Simulation summary

Formula, Space group, Theory, Result
monoclinic CaPa2Se6, "C2/m, monoclinic", r2SCAN+rVV10, conduction-band density-of-states effective mass 12 m₀; Nc at 300 K 1e+21 cm^-3; E_CB2 − E_CB1 0.00 eV; hole effective mass 1.3 m₀; hole density-of-states effective mass 2.4 m₀; effective DOS Nv (T = 300 K) 9.3e+19 cm^-3
triclinic Ba2GdGaS5, "P-1, triclinic", r2SCAN+rVV10, conduction-band density-of-states effective mass 0.69 m₀; Nc at 300 K 1.4e+19 cm^-3; energy separation to the next conduction band of the same spin 0.56 eV; hole effective mass 1.0 m₀; hole density-of-states effective mass 1.4 m₀; effective DOS Nv (T = 300 K) 4.2e+19 cm^-3
rhombohedral Ba2CaB6O12, "R-3c, rhombohedral", r²SCAN, conduction-band density-of-states effective mass 0.57 m₀; Nc at 300 K 1.1e+19 cm^-3; E_CB2 − E_CB1 0.97 eV; hole effective mass 3.1 m₀; hole density-of-states effective mass 9.3 m₀; effective DOS Nv (T = 300 K) 7.1e+20 cm^-3
monoclinic CsPbLaO3, "P21/m, monoclinic", r2SCAN+rVV10, conduction-band density-of-states effective mass 0.81 m₀; Nc at 300 K 1.8e+19 cm^-3; E_CB2 − E_CB1 0.14 eV; hole effective mass 5.8 m₀; hole density-of-states effective mass 12 m₀; effective DOS Nv (T = 300 K) 9.8e+20 cm^-3
monoclinic RbYGeS3, "P21/m, monoclinic", r2SCAN+rVV10, conduction-band density-of-states effective mass 1.6 m₀; Nc at 300 K 5.3e+19 cm^-3; E_CB2 − E_CB1 0.77 eV; hole effective mass 1.0 m₀; hole density-of-states effective mass 4.4 m₀; effective DOS Nv (T = 300 K) 2.3e+20 cm^-3
AgAsSe2, R-3m, r²SCAN, conduction-band density-of-states effective mass 0.80 m₀; Nc at 300 K 1.8e+19 cm^-3; E_CB2 − E_CB1 1.50 eV; hole effective mass 0.24 m₀; hole density-of-states effective mass 1.3 m₀; effective DOS Nv (T = 300 K) 3.9e+19 cm^-3
trigonal HgCrIO6, "P312, trigonal", r²SCAN, conduction-band density-of-states effective mass 0.43 m₀; Nc at 300 K 7e+18 cm^-3; energy separation to the next conduction band of the same spin 1.81 eV; hole effective mass 5.7 m₀; hole density-of-states effective mass 5.0 m₀; effective DOS Nv (T = 300 K) 2.8e+20 cm^-3
orthorhombic SrTeSe3, "Pnma, orthorhombic", r2SCAN+rVV10, conduction-band density-of-states effective mass 0.80 m₀; Nc at 300 K 1.8e+19 cm^-3; E_CB2 − E_CB1 0.00 eV; hole effective mass 0.41 m₀; hole density-of-states effective mass 0.77 m₀; effective DOS Nv (T = 300 K) 1.7e+19 cm^-3
monoclinic MnAuO3, "P21/m, monoclinic", r2SCAN+U, conduction-band density-of-states effective mass 3.2 m₀; Nc at 300 K 1.5e+20 cm^-3; energy separation to the next conduction band of the same spin 0.29 eV; hole effective mass 5.6 m₀; hole density-of-states effective mass 5.0 m₀; effective DOS Nv (T = 300 K) 2.8e+20 cm^-3
tetragonal Cs4TlSbCl12, "I41/amd, tetragonal", r2SCAN+rVV10, conduction-band density-of-states effective mass 0.77 m₀; Nc at 300 K 1.7e+19 cm^-3; E_CB2 − E_CB1 0.39 eV; hole effective mass 7.1 m₀; hole density-of-states effective mass 6.5 m₀; effective DOS Nv (T = 300 K) 4.2e+20 cm^-3
trigonal Cs2LiIrBr6, "P-3m1, trigonal", r2SCAN+rVV10, conduction-band density-of-states effective mass 3.9 m₀; Nc at 300 K 2e+20 cm^-3; E_CB2 − E_CB1 0.35 eV; hole effective mass 3.1 m₀; hole density-of-states effective mass 6.3 m₀; effective DOS Nv (T = 300 K) 4e+20 cm^-3
cubic MnHfF6, "Fm-3m, cubic", r2SCAN+U, conduction-band density-of-states effective mass 0.63 m₀; Nc at 300 K 1.3e+19 cm^-3; energy separation to the next conduction band of the same spin 0.24 eV; hole density-of-states effective mass 42 m₀; effective DOS Nv (T = 300 K) 6.9e+21 cm^-3; spacing between the uppermost valence band and the next one of like spin 0.00 eV
orthorhombic ordered Ba0.5Sr1.5Si, "Pmc21, orthorhombic", r²SCAN, conduction-band density-of-states effective mass 0.28 m₀; Nc at 300 K 3.7e+18 cm^-3; E_CB2 − E_CB1 0.67 eV; hole effective mass 0.33 m₀; hole density-of-states effective mass 0.62 m₀; effective DOS Nv (T = 300 K) 1.2e+19 cm^-3
trigonal MgCoSnF6, "P312, trigonal", r2SCAN+U, conduction-band density-of-states effective mass 38 m₀; Nc at 300 K 5.9e+21 cm^-3; energy separation to the next conduction band of the same spin 0.62 eV; hole effective mass 1.9 m₀; hole density-of-states effective mass 2.8 m₀; effective DOS Nv (T = 300 K) 1.2e+20 cm^-3
monoclinic Bi14O16(SeO4)5, "C2, monoclinic", r²SCAN, conduction-band density-of-states effective mass 1.0 m₀; Nc at 300 K 2.6e+19 cm^-3; E_CB2 − E_CB1 0.12 eV; hole effective mass 8.0 m₀; hole density-of-states effective mass 8.4 m₀; effective DOS Nv (T = 300 K) 6.1e+20 cm^-3
orthorhombic Cs2PdI2Cl2, "Cmmm, orthorhombic", r2SCAN+rVV10, conduction-band density-of-states effective mass 1.5 m₀; Nc at 300 K 4.5e+19 cm^-3; E_CB2 − E_CB1 3.20 eV; hole effective mass 2.1 m₀; hole density-of-states effective mass 2.2 m₀; effective DOS Nv (T = 300 K) 8.3e+19 cm^-3
monoclinic NaYGe2O6, "C2/c, monoclinic", r²SCAN, conduction-band density-of-states effective mass 0.45 m₀; Nc at 300 K 7.5e+18 cm^-3; E_CB2 − E_CB1 1.76 eV; hole effective mass 7.4 m₀; hole density-of-states effective mass 7.4 m₀; effective DOS Nv (T = 300 K) 5e+20 cm^-3
monoclinic KDyP4O12, "C2/c, monoclinic", r²SCAN, conduction-band density-of-states effective mass 0.52 m₀; Nc at 300 K 9.3e+18 cm^-3; E_CB2 − E_CB1 0.64 eV; hole effective mass 8.6 m₀; hole density-of-states effective mass 11 m₀; effective DOS Nv (T = 300 K) 8.7e+20 cm^-3
monoclinic Ag3In2(AsO4)3, "C2/c, monoclinic", r²SCAN, conduction-band density-of-states effective mass 0.31 m₀; Nc at 300 K 4.4e+18 cm^-3; E_CB2 − E_CB1 2.60 eV; hole effective mass 12 m₀; hole density-of-states effective mass 10 m₀; effective DOS Nv (T = 300 K) 8e+20 cm^-3
monoclinic K6Cd2O5, "Cm, monoclinic", r²SCAN, conduction-band density-of-states effective mass 0.52 m₀; Nc at 300 K 9.3e+18 cm^-3; E_CB2 − E_CB1 1.49 eV; hole effective mass 22 m₀; hole density-of-states effective mass 18 m₀; effective DOS Nv (T = 300 K) 1.9e+21 cm^-3
MgCd4S5, I-4, r2SCAN+rVV10, conduction-band density-of-states effective mass 0.19 m₀; Nc at 300 K 2.1e+18 cm^-3; E_CB2 − E_CB1 3.23 eV; hole effective mass 1.0 m₀; hole density-of-states effective mass 2.6 m₀; effective DOS Nv (T = 300 K) 1e+20 cm^-3
monoclinic KFePd3O8, "Cm, monoclinic", r²SCAN, conduction-band density-of-states effective mass 8.6 m₀; Nc at 300 K 6.4e+20 cm^-3; energy separation to the next conduction band of the same spin 0.03 eV; hole effective mass 4.5 m₀; hole density-of-states effective mass 8.1 m₀; effective DOS Nv (T = 300 K) 5.8e+20 cm^-3
monoclinic Ba3(SeO3)2Br2, "C2/c, monoclinic", r²SCAN, conduction-band density-of-states effective mass 1.7 m₀; Nc at 300 K 5.5e+19 cm^-3; E_CB2 − E_CB1 0.21 eV; hole effective mass 7.4 m₀; hole density-of-states effective mass 12 m₀; effective DOS Nv (T = 300 K) 1.1e+21 cm^-3
hexagonal MoSeS, "P-6m2, hexagonal", r2SCAN+rVV10, conduction-band density-of-states effective mass 2.0 m₀; Nc at 300 K 6.9e+19 cm^-3; E_CB2 − E_CB1 0.90 eV; hole effective mass 0.84 m₀; hole density-of-states effective mass 0.84 m₀; effective DOS Nv (T = 300 K) 1.9e+19 cm^-3